Computed values

## the reaction SiH3CH3* → SiH2CH3* + H* on Ni/Si-terminated NiSi(111) precovered with 5.2 CH3 per nm², 1.16 nm² cell
optB88-vdW//rev-vdW-DF2 results
remark: not checked against measurements
reaction energy (each species adsorbed separately): 0.11 eV

## conversion of cyclo[CH(SiCl3)CHCHCHCH]* to cyclo[CH(SiCl2)CHCHCHCH]* plus Cl* on the (210)-oriented, Si-terminated HfSi slab (axes b < c < a)
rev-vdW-DF2 results
remark: not checked against measurements
reaction energy (each species adsorbed separately): -2.07 eV

## the reaction cyclo[CCHCH2CH2CHCHCH2CH]* + O* → cyclo[CCH2CH2CHCCHCH2CH]* + OH* on Pt(111)
optB88-vdW//rev-vdW-DF2 results
remark: not checked against measurements
reaction energy (each species adsorbed separately): -0.18 eV

## (2×1) Ge(100) with one hydrogen atom chemisorbed on each atom of the surface dimers, etch step (*Ge)2(*GeH)GeF + F2(g) → (*Ge)(*GeH)GeF2 + *GeF (F2 breaking the Ge-Ge back bond), 1.28 nm² cell
r²SCAN+rVV10 results
remark: not checked against measurements
reaction energy (from the separated reactants to the product): -5.99 eV